With transition-state theory on HSE06-D3(BJ)//r2SCAN+rVV10, we obtain for the reaction CH3O3S* + H* → MeSO3H at a full inhibitor layer of methanesulfonic acid (bound by MeSO3H + OH* → CH3SO3* + H2O; 4.2 per nm²) on a-HfO₂ slab with 6.7 surface OH per nm² (1.19 nm² of surface per supercell) (remark: r2SCAN+rVV10 missed its lab check on layers' densities and losses; a higher saddle may lie on the way; one patch of a glass that a learned potential made; the loss may only thin the layer) a log10 of the net rate per site in s⁻¹ at 150 °C, ignoring competing reactions of -8.6, a log10 of the net rate per site in s⁻¹ at 250 °C, ignoring competing reactions of -3.4, a log10 of the net rate per site in s⁻¹ at 350 °C, ignoring competing reactions of 0.1 and a log10 of the net rate per site in s⁻¹ at 450 °C, ignoring competing reactions of 2.7. With transition-state theory on r2SCAN+rVV10, we obtain for the reaction Ru(PhEt)(Et-chd·H)* + H2 → Ru(Et-chd·H)(H2)* + PhEt (with further changes of bonds) on a-Al₂O₃ (OH coverage 7.2 nm⁻²) after O-H(surf) + Ru(PhEt)(Et-chd)(g) → O-Ru(PhEt)(Et-chd·H)(surf) (supercell area 1.11 nm², p_gas = 10 Pa) (remark: not checked against measurements; a higher saddle may lie on the way; a lower path may exist; one patch of a glass that a learned potential made; other bonds change too; the slab has a lower form) a log10 of the net rate per site in s⁻¹ at 150 °C, ignoring competing reactions of 1.2, a log10 of the net rate per site in s⁻¹ at 250 °C, ignoring competing reactions of 1.7, a log10 of the net rate per site in s⁻¹ at 350 °C, ignoring competing reactions of 2.0 and a log10 of the net rate per site in s⁻¹ at 450 °C, ignoring competing reactions of 2.3. With transition-state theory on r2SCAN+rVV10, we obtain for the reaction [O]* + HfCp(NMe2)3 → NMe2* + [O]Hf(C5H5)(NMe2)2 (HfCp(NMe2)3 = (cyclopentadienyl)tris(dimethylamido)hafnium) at a full inhibitor layer of butanoic acid (bound by nPrCOOH → C4H7O* + O* + ½ H2; 4.0 per nm²) on clean tungsten (110) surface (supercell area 1.48 nm², p_gas = 10 Pa) (remark: not checked against measurements; from a constrained structure, not a true saddle; the final products' energy is unknown; with estimated vibrations) a log10 of the net rate per site in s⁻¹ at 150 °C, ignoring competing reactions of -42.0, a log10 of the net rate per site in s⁻¹ at 250 °C, ignoring competing reactions of -35.3 and a log10 of the net rate per site in s⁻¹ at 350 °C, ignoring competing reactions of -30.8. With transition-state theory on rev-vdW-DF2//r2SCAN+rVV10, we obtain for the reaction [C6H5N]H* + Ru(EtCp)(dmpd) → [C6H5N]Ru(EtCp)* + Hdmpd (Ru(EtCp)(dmpd) = (2,4-dimethylpentadienyl)(ethylcyclopentadienyl)ruthenium) at a full inhibitor layer of aniline (bound by aniline → C6H6N* + ½ H2; 1.9 per nm²) on bare Ru(0001) (1.57 nm² cell, gas at 10 Pa) (remark: not checked against measurements; with estimated vibrations) a log10 of the net rate per site in s⁻¹ at 150 °C, ignoring competing reactions of -13.1, a log10 of the net rate per site in s⁻¹ at 250 °C, ignoring competing reactions of -10.8 and a log10 of the net rate per site in s⁻¹ at 350 °C, ignoring competing reactions of -9.2.